Q: What does r2SCAN meta-GGA give for NbCuGe in P4/nmm?
A: The elastic constant C11 is 265 GPa, the elastic constant C12 is 157 GPa, the elastic constant C13 is 121 GPa, the elastic constant C33 is 283 GPa, the elastic constant C44 is 76.0 GPa and the elastic constant C66 is 147 GPa.

Task: estimate the r2SCAN meta-GGA result for SrNiN3 in C2/m.
Answer: elastic constant C44 8.7 GPa, elastic constant C55 7.2 GPa, elastic constant C66 9.3 GPa, elastic constant C15 4.2 GPa, elastic constant C25 -1.6 GPa and elastic constant C35 -2.2 GPa

Q: What does r2SCAN meta-GGA give for YAgGe in P-62m?
A: The elastic constant C11 is 157 GPa, the elastic constant C12 is 49.8 GPa, the elastic constant C13 is 60.6 GPa, the elastic constant C33 is 161 GPa and the elastic constant C44 is 65.3 GPa.

Q: What does r2SCAN meta-GGA give for La2AgAu in Pmc21?
A: The elastic constant C44 is 12.1 GPa, the elastic constant C55 is 22.5 GPa and the elastic constant C66 is 20.6 GPa.

Task: estimate the r2SCAN+U result for NaMn6(P3O10)(P2O7)2 in P21/m.
Answer: elastic constant C46 6.7 GPa

Task: estimate the r2SCAN meta-GGA result for Pd5GeBi in P4/mmm.
Answer: elastic constant C11 191 GPa, elastic constant C12 142 GPa, elastic constant C13 115 GPa, elastic constant C33 194 GPa, elastic constant C44 36.3 GPa and elastic constant C66 63.8 GPa

Task: estimate the r2SCAN meta-GGA result for DyZn3 in Pnma.
Answer: elastic constant C11 111 GPa, elastic constant C12 61.1 GPa, elastic constant C13 64.8 GPa, elastic constant C22 153 GPa, elastic constant C23 45.2 GPa and elastic constant C33 138 GPa

Q: What does r2SCAN meta-GGA give for CoRh2Pt in P4/mmm?
A: The elastic constant C11 is 363 GPa, the elastic constant C12 is 165 GPa, the elastic constant C13 is 202 GPa, the elastic constant C33 is 368 GPa, the elastic constant C44 is 175 GPa and the elastic constant C66 is 130 GPa.

Task: estimate the r2SCAN meta-GGA result for SrYMg6 in Amm2.
Answer: elastic constant C44 11.4 GPa, elastic constant C55 16.4 GPa and elastic constant C66 21.5 GPa

Q: What does r2SCAN meta-GGA give for Mg2Ir2Si3 in C2/m?
A: The elastic constant C11 is 233 GPa, the elastic constant C12 is 83.4 GPa, the elastic constant C13 is 72.7 GPa, the elastic constant C22 is 284 GPa, the elastic constant C23 is 132 GPa and the elastic constant C33 is 255 GPa.

Q: What does r2SCAN+rVV10 give for Sr2Cu3 in P-3m1?
A: The elastic constant C11 is 87.3 GPa, the elastic constant C12 is 39.4 GPa, the elastic constant C13 is 9.5 GPa, the elastic constant C33 is 53.3 GPa, the elastic constant C44 is 8.1 GPa and the elastic constant C14 is -1.3 GPa.

Task: estimate the r2SCAN+rVV10 result for ordered Ba0.5Ca1.5Ni in C2/m.
Answer: elastic constant C46 -3.7 GPa

Task: estimate the r2SCAN meta-GGA result for RhPt2 in P-3m1.
Answer: elastic constant C11 390 GPa, elastic constant C12 195 GPa, elastic constant C13 162 GPa, elastic constant C33 401 GPa, elastic constant C44 84.7 GPa and elastic constant C14 -24.7 GPa

Task: estimate the r2SCAN+rVV10 result for C15H18N2 in P-1.
Answer: elastic constant C45 -0.9 GPa, elastic constant C46 0.5 GPa and elastic constant C56 0.0 GPa

Task: estimate the r2SCAN meta-GGA result for Hf2Zr in Cmcm.
Answer: elastic constant C44 48.9 GPa, elastic constant C55 52.0 GPa and elastic constant C66 52.4 GPa

Task: estimate the r2SCAN meta-GGA result for Ba2Zn2Ga3 in C2/m.
Answer: elastic constant C44 21.5 GPa, elastic constant C55 13.6 GPa, elastic constant C66 11.6 GPa, elastic constant C15 -8.9 GPa, elastic constant C25 -1.5 GPa and elastic constant C35 0.5 GPa

Q: What does r2SCAN meta-GGA give for CaAg(SeO3)2 in C2/c?
A: The elastic constant C46 is 0.0 GPa.

Q: What does r2SCAN+rVV10 give for ordered Cd0.6Zn0.4Te0.2Se0.8 in Imm2?
A: The elastic constant C11 is 81.7 GPa, the elastic constant C12 is 31.2 GPa, the elastic constant C13 is 44.4 GPa, the elastic constant C22 is 92.9 GPa, the elastic constant C23 is 50.3 GPa and the elastic constant C33 is 67.3 GPa.

Q: What does r2SCAN meta-GGA give for BaSc2O4 in Pnma?
A: The elastic constant C44 is 75.1 GPa, the elastic constant C55 is 81.3 GPa and the elastic constant C66 is 72.1 GPa.

Task: estimate the r2SCAN meta-GGA result for CrRh6Zn5 in Cmmm.
Answer: elastic constant C44 117 GPa, elastic constant C55 115 GPa and elastic constant C66 52.2 GPa

Q: What does r2SCAN meta-GGA give for Y2RhCu in P2_1/m?
A: The elastic constant C11 is 112 GPa, the elastic constant C12 is 82.3 GPa, the elastic constant C13 is 51.8 GPa, the elastic constant C22 is 111 GPa, the elastic constant C23 is 80.6 GPa and the elastic constant C33 is 107 GPa.

Task: estimate the r2SCAN meta-GGA result for MgAu2Zn in Fm-3m.
Answer: elastic constant C11 122 GPa, elastic constant C12 106 GPa and elastic constant C44 54.8 GPa

Task: estimate the r2SCAN+rVV10 result for KAuCl4 in P21/c.
Answer: elastic constant C11 21.4 GPa, elastic constant C12 13.6 GPa, elastic constant C13 9.4 GPa, elastic constant C22 26.1 GPa, elastic constant C23 9.0 GPa and elastic constant C33 34.2 GPa

Q: What does r2SCAN meta-GGA give for Dy3InC in Pm-3m?
A: The elastic constant C11 is 188 GPa, the elastic constant C12 is 33.1 GPa and the elastic constant C44 is 66.0 GPa.